DFT results

optB88-vdW//rev-vdW-DF2 run on reaction Hf(N(CH3)2)3(NH3)(Cp)* → Hf(N(CH3)2)3(NH2)(Cp)* + H* on Hf/N-terminated HfN(100) (remark: this method puts whole depositions too far uphill) finished: reaction energy (each species adsorbed separately) = -1.73 eV
DFT (r2SCAN) run on unsaturated Ga bond with As_2O back-bonds near the interface of Al2O3 on cation-terminated In0.5Ga0.5As(001), 0.5 Å into the In0.5Ga0.5As from interface 2, the lower cation-terminated (001) face of In0.5Ga0.5As against Al2O3, total charge 0, reaction: Ga• + H2S → Ga-SH + H (remark: one path at one site in one model; the released atom ends up bonded, not free; not checked against measurements) finished: energy of the initial state relative to the neutral dangling bond alone and H2S in the gas = -0.19 eV, energy of the transition state relative to the neutral dangling bond alone and H2S in the gas = 0.72 eV
r²SCAN ΔSCF on r²SCAN+rVV10 geometries run on Si(111) surface with each outermost Si atom capped by one F atom, surface Si atom (bonded to 3 Si, and to Cl of the adsorbate; 1.6 Å below the adsorbate-free surface's top heavy atom) beside reacted ZrCl4 (split into Cl3FZr (with F from the slab, on F) and Cl (on Si)), 0.87 nm⁻² coverage (remark: its lab check passed, but had no case like this; an idealized termination; other products may be lower) finished: core-level Si 2p3/2 binding energy (from the vacuum level of the adsorbate-free surface, calibrated to one measured line) = 106.75 eV, core-level Si 2p3/2 binding-energy shift (relative to the substrate's own line) = 0.77 eV, initial-state part of the Si 2p3/2 shift (relative to the substrate's own line) = 0.53 eV, final-state (screening) part of the Si 2p3/2 shift (relative to the substrate's own line) = 0.24 eV
DFT (PBEsol) run on cubic zinc blende Zn0.67Mg0.33O with S replacing 8.33% of the anions, fully relaxed, single Zn32Mg16O44S4 SQS (remark: not checked against measurements) finished: energy relative to the wurtzite phase = 22.8 meV per formula unit
r²SCAN+rVV10 with HSE06 band edges run on Ge4SeS3 in P-1, Pt on Ge's site, an ordered alloy, on the 2i site with 2 S + 1 Se neighbours at a mean 2.48 Å (remark: a further charge may be stable) finished: highest stable charge = 1 e
DD-PBE0 on HSE06 geometries run on hexagonal La2O3 in P-3m1, Ge on La's site next to N on O's site, charge +1, spin 1/2, on the O site with 4 La at a mean 2.39 Å, about C1 symmetry, nucleus: Ge with 3 O at 1.78 to 1.82 Å and 1 N at 1.83 Å, part of the defect, 1.83 Å from the atom with the most spin (remark: this charge is never the stable one; the isotropic part lacks core polarization) finished: isotropic ⁷³Ge hyperfine coupling a = 22.8 MHz, axial ⁷³Ge hyperfine coupling b (A∥ = a + 2b) = -0.60 MHz
transition-state theory on RPBE//r²SCAN+rVV10 run on otherwise clean Ge(001)-2×1, reaction SnH2* → Sn* + H2(g) (elimination from an adsorbed fragment; the group's H leaves with one of its own H atoms) bridging neighbouring atoms of two dimers in one row (Ge and Ge), 2.56 nm² cell (remark: not checked against measurements; a state with two lone dangling bonds may have a lower, spin-polarized form; the surface rearranged as it relaxed) finished: log10 of the rate constant of crossing the barrier in s⁻¹ (300 °C) = 6.5, log10 of the rate constant of crossing the barrier in s⁻¹ (400 °C) = 7.5, log10 of the rate constant of crossing the barrier in s⁻¹ (500 °C) = 8.2
LAK on r²SCAN geometries run on amorphous phase of In-Ga-Zn-O with 10:1:1 cation stoichiometry, Ga atom (bonded to 4 O; 2.77 Å from the defect) at an O vacancy holding two H (charge +2; as one H on metal and a hydroxyl; the missing O was bonded to 2 Ga and 1 Zn; nearest metals Ga at 1.8 Å, Zn at 1.9 Å, Ga at 2.8 Å, Ga at 3.2 Å and In at 3.5 Å) (remark: such values missed their lab check; a learned potential made the glass; the sign means little, as η is near 1) finished: quadrupole coupling C_Q of ⁷¹Ga = -17.8 MHz
DFT (r2SCAN) run on non-crystalline Ga-Zn oxide of metal composition Ga:Zn = 1:5, Ga atom (bonded to 4 O at 1.81 to 1.85 Å), defect-free quenched configuration #6 (remark: such values missed their lab check; a learned potential made the glass) finished: quadrupole coupling C_Q of ⁷¹Ga = 6.6 MHz, field-gradient asymmetry η = 0.47
HSE06//r²SCAN+rVV10 run on geminally hydroxylated α-quartz SiO2(0001) (9.7 silanols per nm²) after 9.7 OH per nm² have been replaced with Cl, removal of one surface atom as SiCl4(g), simulation cell with a 1.44 nm² cross-section parallel to the surface (remark: not checked against measurements; a rebuilt layer, which a real surface needn't reach; an upper bound) finished: removal energy (at the easiest site found, with any ligands taken from the surface) = 0.66 eV
DD-PBE0 on HSE06 geometries run on zincblende gallium monophosphide, O–vacancy defect pair (OP–VGa), charge -1, spin 1/2, about C1 symmetry, nucleus: P with 4 Ga at 2.36 to 2.41 Å, 3.97 Å from the atom with the most spin (remark: the isotropic part lacks core polarization) finished: isotropic ³¹P hyperfine coupling a = 32.2 MHz, axial ³¹P hyperfine coupling b (A∥ = a + 2b) = 16.0 MHz
DFT (r2SCAN) run on non-crystalline In-Zn oxide of metal composition In:Zn = 1:1, Zn atom (bonded to 4 O; 3.53 Å from the defect) at an O vacancy holding one H (charge +1; as H on metal; the missing O was bonded to 1 In and 2 Zn; nearest metals Zn at 1.8 Å, Zn at 1.9 Å, In at 2.4 Å, In at 3.4 Å and Zn at 3.5 Å) (remark: such values missed their lab check; a learned potential made the glass) finished: quadrupole coupling C_Q of ⁶⁷Zn = 11.6 MHz, field-gradient asymmetry η = 0.84